DFT results

amorphous In-Ga oxide (In:Ga = 1:5), Ga atom (bonded to 4 O; 3.40 Å from the defect) at an O vacancy (charge 0; the missing O was bonded to 1 In and 2 Ga; nearest metals In at 1.5 Å, Ga at 1.8 Å, Ga at 2.5 Å, Ga at 3.4 Å and Ga at 3.7 Å)
functional: HSE06 on r²SCAN geometries
remark: such values missed their lab check; a learned potential made the glass
⁷¹Ga C_Q: 17.7 MHz

amorphous 3:2:1 indium-gallium-zinc oxide, Ga atom (bonded to 5 O; 2.93 Å from the defect) at interstitial H (charge -1; as a hydroxyl; nearest metals Zn at 2.6 Å, Ga at 2.6 Å, In at 2.8 Å, Ga at 2.9 Å and Zn at 3.3 Å)
functional: HSE06 on r²SCAN geometries
remark: such values missed their lab check; a learned potential made the glass; metals trap two of the electrons, and in HSE06 such forms are almost never as stable as charge +1; includes a lasting rearrangement of the glass
⁷¹Ga C_Q: 25.1 MHz

a-Ga2O3, Ga atom (bonded to 4 O; 3.85 Å from the defect) at an O vacancy (charge 0; the missing O was bonded to 3 Ga; nearest metals Ga at 1.3 Å, Ga at 1.8 Å, Ga at 1.9 Å, Ga at 3.2 Å and Ga at 3.4 Å)
functional: r²SCAN
remark: such values missed their lab check; a learned potential made the glass; includes a lasting rearrangement of the glass; the sign means little, as η is near 1
⁷¹Ga C_Q: -22.0 MHz
EFG asymmetry parameter η: 0.99

a-InGaZnO4, Ga atom (bonded to 5 O; to 6 O without the defect; 2.08 Å from the defect) at an O vacancy (charge +2; the missing O was bonded to 1 In, 1 Ga and 1 Zn; nearest metals Ga at 2.1 Å, Zn at 2.1 Å, In at 2.5 Å, Ga at 3.0 Å and Zn at 3.4 Å)
functional: r²SCAN
remark: such values missed their lab check; a learned potential made the glass
⁷¹Ga C_Q: 12.3 MHz
EFG asymmetry parameter η: 0.33

amorphous Ga-Zn mixed oxide with a molar Ga-to-Zn ratio of 2:1, Ga atom (bonded to 4 O; 3.94 Å from the defect) at interstitial H (charge -1; as a hydroxyl; nearest metals Ga at 2.5 Å, Ga at 2.5 Å, Zn at 2.6 Å, Zn at 2.7 Å and Ga at 3.1 Å)
functional: HSE06 on r²SCAN geometries
remark: such values missed their lab check; a learned potential made the glass; metals trap two of the electrons, and in HSE06 such forms are almost never as stable as charge +1; includes a lasting rearrangement of the glass; the sign means little, as η is near 1
⁷¹Ga C_Q: 21.5 MHz

amorphous 4:1:1 indium-gallium-zinc oxide, Ga atom (bonded to 4 O at 1.82 to 1.85 Å), melt-quench model no. 3, without defects
functional: r²SCAN with semicore states
remark: such values missed their lab check; a learned potential made the glass
⁷¹Ga C_Q: 20.7 MHz

amorphous 10:1:1 indium-gallium-zinc oxide, Ga atom (bonded to 4 O; 3.59 Å from the defect) at an O vacancy holding two H (charge +2; as one H on metal and a hydroxyl; the missing O was bonded to 3 In; nearest metals In at 1.8 Å, In at 2.3 Å, In at 2.3 Å, In at 3.2 Å and In at 3.6 Å)
functional: r²SCAN
remark: such values missed their lab check; a learned potential made the glass
⁷¹Ga C_Q: 13.0 MHz
EFG asymmetry parameter η: 0.81

amorphous In-Ga mixed oxide with a molar In-to-Ga ratio of 3:1, Ga atom (bonded to 4 O; to 5 O without the defect; 3.27 Å from the defect) at an O vacancy holding one H (charge +1; as H on metal; the missing O was bonded to 4 In; nearest metals In at 2.1 Å, In at 2.2 Å, In at 2.3 Å, In at 3.0 Å and Ga at 3.3 Å)
functional: LAK on r²SCAN geometries
remark: such values missed their lab check; a learned potential made the glass; the sign means little, as η is near 1
⁷¹Ga C_Q: 14.0 MHz

amorphous 2:1:1 indium-gallium-zinc oxide, Ga atom (bonded to 4 O; 3.35 Å from the defect) at an O vacancy holding one H (charge +1; as H on metal; the missing O was bonded to 2 Ga and 1 Zn; nearest metals Ga at 1.9 Å, Zn at 1.9 Å, Ga at 2.4 Å, Ga at 2.4 Å and Ga at 3.4 Å)
functional: HSE06 on r²SCAN geometries
remark: such values missed their lab check; a learned potential made the glass
⁷¹Ga C_Q: 12.5 MHz

amorphous 1:3:2 indium-gallium-zinc oxide, Ga atom (bonded to 4 O; 2.37 Å from the defect) at an O vacancy holding one H (charge -1; as H on metal; the missing O was bonded to 1 In, 1 Ga and 2 Zn; nearest metals Zn at 1.4 Å, Ga at 1.6 Å, Zn at 2.3 Å, In at 2.4 Å and Ga at 3.4 Å)
functional: r²SCAN
remark: such values missed their lab check; a learned potential made the glass; it may ionize in a larger cell; metals trap two of the electrons, and in HSE06 such forms are almost never as stable as charge +1
⁷¹Ga C_Q: -25.2 MHz
EFG asymmetry parameter η: 0.48

amorphous 5:1:3 indium-gallium-zinc oxide, Ga atom (bonded to 4 O; 3.09 Å from the defect) at interstitial H (charge -1; as a hydroxyl; nearest metals Zn at 2.3 Å, Zn at 2.6 Å, Zn at 2.6 Å, In at 2.7 Å and Ga at 3.0 Å)
functional: LAK on r²SCAN geometries
remark: such values missed their lab check; a learned potential made the glass; it may ionize in a larger cell; metals trap two of the electrons, and in HSE06 such forms are almost never as stable as charge +1
⁷¹Ga C_Q: 15.0 MHz

amorphous 2:1:2 indium-gallium-zinc oxide, Ga atom (with a share of the trapped electrons; neighbours O at 1.86, 1.90 and 1.92 Å; nearest metal In at 2.59 Å; 2.45 Å from the defect) at interstitial H (charge -1; as a hydroxyl; nearest metals Zn at 2.3 Å, Ga at 2.5 Å, Ga at 2.5 Å, Zn at 2.6 Å and Zn at 2.8 Å)
functional: HSE06 on r²SCAN geometries
remark: such values missed their lab check; a learned potential made the glass; metals trap two of the electrons, and in HSE06 such forms are almost never as stable as charge +1
⁷¹Ga C_Q: -11.6 MHz
EFG asymmetry parameter η: 0.46